DFT results

Task: estimate the r2SCAN result for Sc₄Ni₄Ge₇ [I4/mmm].
Answer: intermediate-to-maximum principal plasma frequency ratio 0.75, flat-surface absorptance averaged over the solar spectrum 46 %, visible light transmittance of a film 10 nm thick 27 %, −ε1/ε2 at 633 nm 0.00, 633 nm reflectivity 48 % and reflectance difference between polarizations at 633 nm 1 points

Q: What does r2SCAN give for Sc₄Al₂O [I4/mmm] (remark: only rough, in a semimetal)?
A: The intermediate-to-maximum principal plasma frequency ratio is 0.75.

Q: What does r2SCAN give for Sc₁₁Ge₁₀ [I4/mmm]?
A: The intermediate-to-maximum principal plasma frequency ratio is 1, the flat-surface absorptance averaged over the solar spectrum is 48 %, the visible light transmittance of a film 10 nm thick is 22 %, the −ε1/ε2 at 633 nm is 0.00, the 633 nm reflectivity is 50 % and the reflectance difference between polarizations at 633 nm is 9 points.

Task: estimate the r2SCAN result for lanthanum platinum borocarbide (LaPt₂B₂C) [I4/mmm].
Answer: intermediate-to-maximum principal plasma frequency ratio 0.89, flat-surface absorptance averaged over the solar spectrum 50 %, visible light transmittance of a film 10 nm thick 33 %, −ε1/ε2 at 633 nm 0.00, 633 nm reflectivity 44 % and reflectance difference between polarizations at 633 nm 3 points

Task: estimate the r2SCAN result for TiTaMo [C2/m].
Answer: intermediate-to-maximum principal plasma frequency ratio 0.87, flat-surface absorptance averaged over the solar spectrum 37 %, visible light transmittance of a film 10 nm thick 20 %, −ε1/ε2 at 633 nm 0.04, 633 nm reflectivity 57 % and reflectance difference between polarizations at 633 nm 3 points

Q: What does r2SCAN give for Sc₂BiSe [R3̄m]?
A: The intermediate-to-maximum principal plasma frequency ratio is 1, the flat-surface absorptance averaged over the solar spectrum is 56 %, the visible light transmittance of a film 10 nm thick is 35 %, the −ε1/ε2 at 633 nm is 0.00, the 633 nm reflectivity is 38 % and the reflectance difference between polarizations at 633 nm is 9 points.

Task: estimate the r2SCAN result for Y4Ni2GaGe4 [C2/m].
Answer: intermediate-to-maximum principal plasma frequency ratio 0.91, flat-surface absorptance averaged over the solar spectrum 47 %, visible light transmittance of a film 10 nm thick 24 %, −ε1/ε2 at 633 nm 0.00, 633 nm reflectivity 51 % and reflectance difference between polarizations at 633 nm 11 points

Task: estimate the r2SCAN result for PaRhAl₅ [P4/mmm].
Answer: intermediate-to-maximum principal plasma frequency ratio 1, flat-surface absorptance averaged over the solar spectrum 43 %, visible light transmittance of a film 200 nm thick 0.00 %, −ε1/ε2 at 555 nm 0.03, 555 nm reflectivity 54 % and reflectance difference between polarizations at 555 nm 9 points

Q: What does r2SCAN give for InSnSb [P3m1] (remark: only rough, in a semimetal)?
A: The intermediate-to-maximum principal plasma frequency ratio is 1.

Task: estimate the r2SCAN result for AlB2-type NbB2 [P6/mmm].
Answer: intermediate-to-maximum principal plasma frequency ratio 0.96, flat-surface absorptance averaged over the solar spectrum 25 %, visible light transmittance of a film 10 nm thick 23 %, −ε1/ε2 at 250 nm 0.00, 250 nm reflectivity 40 % and reflectance difference between polarizations at 250 nm 6 points

Q: What does r2SCAN give for Ti₃N [R3̄c]?
A: The intermediate-to-maximum principal plasma frequency ratio is 0.70, the flat-surface absorptance averaged over the solar spectrum is 45 %, the visible light transmittance of a film 10 nm thick is 22 %, the −ε1/ε2 at 633 nm is 0.00, the 633 nm reflectivity is 53 % and the reflectance difference between polarizations at 633 nm is 9 points.

Task: estimate the r2SCAN result for HfZrTi₂P₂ [I4mm].
Answer: intermediate-to-maximum principal plasma frequency ratio 1, flat-surface absorptance averaged over the solar spectrum 43 %, visible light transmittance of a film 200 nm thick 0.00 %, −ε1/ε2 at 555 nm 0.00, 555 nm reflectivity 51 % and reflectance difference between polarizations at 555 nm 4 points

Q: What does r2SCAN give for PbNi₂InO₆ [R3]?
A: The intermediate-to-maximum principal plasma frequency ratio is 0.87, the flat-surface absorptance averaged over the solar spectrum is 75 %, the visible light transmittance of a film 200 nm thick is 1 %, the −ε1/ε2 at 555 nm is 0.00, the 555 nm reflectivity is 26 % and the reflectance difference between polarizations at 555 nm is 8 points.

Q: What does r²SCAN+rVV10 give for BiSb₂S₃ [P3̄m1] (remark: only rough, in a semimetal)?
A: The intermediate-to-maximum principal plasma frequency ratio is 1.

Q: What does r2SCAN give for ScTi2N [Cmmm]?
A: The intermediate-to-maximum principal plasma frequency ratio is 0.93, the flat-surface absorptance averaged over the solar spectrum is 46 %, the visible light transmittance of a film 10 nm thick is 31 %, the −ε1/ε2 at 633 nm is 0.25, the 633 nm reflectivity is 58 % and the reflectance difference between polarizations at 633 nm is 8 points.

Q: What does r²SCAN+rVV10 give for Ga₄BiSb₃ [P4̄3m] (wavelength: 270, thickness: 10) (remark: only rough, in a semimetal)?
A: The intermediate-to-maximum principal plasma frequency ratio is 1.

Task: estimate the r2SCAN result for Cu₂HfIn [Fm3̄m].
Answer: intermediate-to-maximum principal plasma frequency ratio 1, flat-surface absorptance averaged over the solar spectrum 48 %, visible light transmittance of a film 10 nm thick 32 %, −ε1/ε2 at 350 nm 0.00, 350 nm reflectivity 44 % and reflectance difference between polarizations at 350 nm 0 points

Task: estimate the r2SCAN result for Hg2GeSiAs4 [I-4] (remark: only rough, in a semimetal).
Answer: intermediate-to-maximum principal plasma frequency ratio 0.47

Q: What does r2SCAN give for BaPtGaSn₂ [I4mm]?
A: The intermediate-to-maximum principal plasma frequency ratio is 0.90, the flat-surface absorptance averaged over the solar spectrum is 39 %, the visible light transmittance of a film 200 nm thick is 0.00 %, the −ε1/ε2 at 555 nm is 0.00, the 555 nm reflectivity is 49 % and the reflectance difference between polarizations at 555 nm is 4 points.

Task: estimate the r²SCAN+rVV10 result for Sc4GeS2 [Cmcm].
Answer: intermediate-to-maximum principal plasma frequency ratio 0.91, flat-surface absorptance averaged over the solar spectrum 52 %, visible light transmittance of a film 10 nm thick 37 %, −ε1/ε2 at 633 nm 0.00, 633 nm reflectivity 39 % and reflectance difference between polarizations at 633 nm 7 points

Q: What does r²SCAN+rVV10 give for TiTa6Mo5 [P4/mmm]?
A: The intermediate-to-maximum principal plasma frequency ratio is 1, the flat-surface absorptance averaged over the solar spectrum is 35 %, the visible light transmittance of a film 10 nm thick is 20 %, the −ε1/ε2 at 633 nm is 0.00, the 633 nm reflectivity is 55 % and the reflectance difference between polarizations at 633 nm is 0 points.

Q: What does r2SCAN give for Ba₄Ta₂₅O₄₀ [P2/m]?
A: The intermediate-to-maximum principal plasma frequency ratio is 0.75, the flat-surface absorptance averaged over the solar spectrum is 69 %, the visible light transmittance of a film 10 nm thick is 44 %, the −ε1/ε2 at 633 nm is 0.00, the 633 nm reflectivity is 32 % and the reflectance difference between polarizations at 633 nm is 19 points.

Q: What does r2SCAN give for ZrTa5C6 [C2/m]?
A: The intermediate-to-maximum principal plasma frequency ratio is 0.99, the flat-surface absorptance averaged over the solar spectrum is 34 %, the visible light transmittance of a film 10 nm thick is 52 %, the −ε1/ε2 at 633 nm is 0.98, the 633 nm reflectivity is 65 % and the reflectance difference between polarizations at 633 nm is 1 points.

Task: estimate the r2SCAN result for NbIrGe [Pnma].
Answer: intermediate-to-maximum principal plasma frequency ratio 0.95, flat-surface absorptance averaged over the solar spectrum 44 %, visible light transmittance of a film 10 nm thick 17 %, −ε1/ε2 at 633 nm 0.00, 633 nm reflectivity 55 % and reflectance difference between polarizations at 633 nm 8 points

Q: What does r2SCAN give for Nb₂Ni₅ [Ibam]?
A: The intermediate-to-maximum principal plasma frequency ratio is 0.72, the flat-surface absorptance averaged over the solar spectrum is 37 %, the visible light transmittance of a film 10 nm thick is 12 %, the −ε1/ε2 at 633 nm is 0.00, the 633 nm reflectivity is 61 % and the reflectance difference between polarizations at 633 nm is 7 points.

Q: What does r2SCAN give for LaInO [P4/nmm]?
A: The intermediate-to-maximum principal plasma frequency ratio is 1, the flat-surface absorptance averaged over the solar spectrum is 43 %, the visible light transmittance of a film 200 nm thick is 0.00 %, the −ε1/ε2 at 555 nm is 0.15, the 555 nm reflectivity is 60 % and the reflectance difference between polarizations at 555 nm is 29 points.

Task: estimate the r2SCAN result for MnP-type rhodium monosilicide.
Answer: intermediate-to-maximum principal plasma frequency ratio 0.67, flat-surface absorptance averaged over the solar spectrum 56 %, visible light transmittance of a film 10 nm thick 26 %, −ε1/ε2 at 633 nm 0.00, 633 nm reflectivity 42 % and reflectance difference between polarizations at 633 nm 12 points

Q: What does r²SCAN+rVV10 give for ordered TbTe₀.₂₅S₀.₇₅ [P6₃/mmc]?
A: The intermediate-to-maximum principal plasma frequency ratio is 1 and the flat-surface absorptance averaged over the solar spectrum is 36 %.

Task: estimate the r2SCAN result for Y₃MgIn₂ [Cmmm].
Answer: intermediate-to-maximum principal plasma frequency ratio 0.95, flat-surface absorptance averaged over the solar spectrum 44 %, visible light transmittance of a film 10 nm thick 20 %, −ε1/ε2 at 633 nm 0.06, 633 nm reflectivity 59 % and reflectance difference between polarizations at 633 nm 4 points

Q: What does r2SCAN give for Sr2NiSi [R3m]?
A: The intermediate-to-maximum principal plasma frequency ratio is 1, the flat-surface absorptance averaged over the solar spectrum is 43 %, the visible light transmittance of a film 200 nm thick is 0.00 %, the −ε1/ε2 at 555 nm is 0.45, the 555 nm reflectivity is 46 % and the reflectance difference between polarizations at 555 nm is 26 points.

Q: What does r2SCAN give for Zr₂CN [R3̄m]?
A: The intermediate-to-maximum principal plasma frequency ratio is 1, the flat-surface absorptance averaged over the solar spectrum is 41 %, the visible light transmittance of a film 10 nm thick is 72 %, the −ε1/ε2 at 633 nm is 0.49, the 633 nm reflectivity is 40 % and the reflectance difference between polarizations at 633 nm is 5 points.

Q: What does r2SCAN give for Sc₄GaS₃ [I4/mmm]?
A: The intermediate-to-maximum principal plasma frequency ratio is 1, the flat-surface absorptance averaged over the solar spectrum is 52 %, the visible light transmittance of a film 200 nm thick is 0.00 %, the −ε1/ε2 at 555 nm is 0.00, the 555 nm reflectivity is 43 % and the reflectance difference between polarizations at 555 nm is 6 points.